DFT results

According to HSEsol, Sc₂₄GeTe₁₁S₂₄ in Pmmm has a crystal density of 3.79 g/cm3 and an energy relative to competing phases of 67 meV per atom.
According to r²SCAN, RhIrB₂ in P6̄m2 has a crystal density of 12.77 g/cm3, an energy relative to competing phases of 5 meV per atom, a cohesive energy (E_coh) of 6.55 eV/atom and a density of states at the Fermi energy of 0.13 per eV per atom.
According to r2SCAN+rVV10, Ba3AlO3NH2 in Cmce has a crystal density of 5.42 g/cm3, an energy relative to competing phases of -11 meV per atom and a cohesive energy (E_coh) of 5.00 eV/atom.
In experiments on MoO3 (Pnma), the density is 4.7 g/cm³ (given as relative density). According to r2SCAN+U, molybdenum(VI) oxide in P2₁3 has a crystal density of 3.47 g/cm3 and an energy relative to competing phases of 28 meV per atom.
At the r2SCAN+rVV10 level, Li2AgI3 in Cmc21 shows a crystal density of 4.25 g/cm3, an energy relative to competing phases of 9 meV per atom and a cohesive energy (E_coh) of 2.79 eV/atom.
According to r²SCAN, KVB₂O₆ in Cmc2₁ has a crystal density of 2.55 g/cm3, an energy relative to competing phases of 75 meV per atom and a cohesive energy (E_coh) of 5.99 eV/atom.
At the r²SCAN level, Cd₁₅Zn₁₆HfSiTe₃₁ in Cm shows a crystal density of 5.63 g/cm3, an energy relative to competing phases of 68 meV per atom and a cohesive energy (E_coh) of 2.40 eV/atom.
At the r2SCAN+U level, Mg₂HfV₂O₆ in Pnma shows a crystal density of 5.96 g/cm3 and an energy relative to competing phases of 74 meV per atom.
According to r²SCAN, PrPd3Be2 in P6/mmm has a crystal density of 8.56 g/cm3, an energy relative to competing phases of -27 meV per atom and a density of states at the Fermi energy of 0.37 per eV per atom.
According to r²SCAN, Ta₁₂Nb₃In₃N₇ in P3̄1m has a crystal density of 13.16 g/cm3, an energy relative to competing phases of 58 meV per atom, a cohesive energy (E_coh) of 7.05 eV/atom and a density of states at the Fermi energy of 0.43 per eV per atom.
According to r2SCAN+rVV10, SrIr₂As₂ in I4/mmm has a crystal density of 10.38 g/cm3, an energy relative to competing phases of 19 meV per atom, a cohesive energy (E_coh) of 5.34 eV/atom and a density of states at the Fermi energy of 0.40 per eV per atom.
At the r²SCAN level, Ti₄Ta₂C₄As₃ in P6̄m2 shows a crystal density of 7.43 g/cm3, an energy relative to competing phases of 57 meV per atom, a cohesive energy (E_coh) of 6.50 eV/atom and a density of states at the Fermi energy of 0.33 per eV per atom.
At the r²SCAN level, NbMoAs₂S₄ in P2₁/c shows a crystal density of 4.63 g/cm3, an energy relative to competing phases of 36 meV per atom, a cohesive energy (E_coh) of 4.49 eV/atom and a density of states at the Fermi energy of 0.31 per eV per atom.
At the r²SCAN level, ScCoGe in Pnma shows a crystal density of 6.34 g/cm3, an energy relative to competing phases of -50 meV per atom, a cohesive energy (E_coh) of 4.90 eV/atom and a density of states at the Fermi energy of 0.29 per eV per atom.
According to GGA-PBEsol, Mo2Tc2C3 in P63/mmc has a crystal density of 9.50 g/cm3, an energy relative to competing phases of 20 meV per atom and a density of states at the Fermi energy of 0.33 per eV per atom.
At the r²SCAN level, HfPd₅Sb₂ in I4/mmm shows a crystal density of 10.50 g/cm3, a cohesive energy (E_coh) of 4.43 eV/atom and a density of states at the Fermi energy of 0.552 per eV per atom.
According to r²SCAN, Al₄As₃P in I4̄2m has a crystal density of 3.40 g/cm3, an energy relative to competing phases of 3 meV per atom and a cohesive energy (E_coh) of 3.95 eV/atom.
At the r2SCAN+rVV10 level, NaTi₆B₁₀Sb₂ in P3̄m1 shows a crystal density of 5.24 g/cm3, an energy relative to competing phases of 84 meV per atom, a cohesive energy (E_coh) of 6.14 eV/atom and a density of states at the Fermi energy of 0.27 per eV per atom.
At the r²SCAN level, Ca₆Cu₂₂Ga in Fm3̄m shows a crystal density of 6.32 g/cm3, an energy relative to competing phases of 38 meV per atom, a cohesive energy (E_coh) of 3.59 eV/atom and a density of states at the Fermi energy of 0.28 per eV per atom.
According to r2SCAN+rVV10, Na₂MgCl₄ in Pbam has a crystal density of 2.32 g/cm3, an energy relative to competing phases of 5 meV per atom and a cohesive energy (E_coh) of 3.51 eV/atom.
In the lab, ZrSnS3 (Pnma) shows a density of 4.302 g/cm³ (orthorhombic, calculated from X-ray cell). At the r2SCAN+rVV10 level, ZrSnS₃ in Pnma shows a crystal density of 4.24 g/cm3, an energy relative to competing phases of -15 meV per atom and a cohesive energy (E_coh) of 5.04 eV/atom.
At the r2SCAN+rVV10 level, La2Te2O7 in Fd-3m shows a crystal density of 6.45 g/cm3, an energy relative to competing phases of 197 meV per atom and a cohesive energy (E_coh) of 5.29 eV/atom.
According to r²SCAN, Mn₄GaB₄ in Immm has a crystal density of 6.61 g/cm3, an energy relative to competing phases of 84 meV per atom, a cohesive energy (E_coh) of 4.82 eV/atom and a density of states at the Fermi energy of 0.34 per eV per atom.
At the r²SCAN level, W₂AlGeSi₂ in Aem2 shows a crystal density of 10.19 g/cm3, an energy relative to competing phases of 49 meV per atom, a cohesive energy (E_coh) of 5.61 eV/atom and a density of states at the Fermi energy of 0.31 per eV per atom.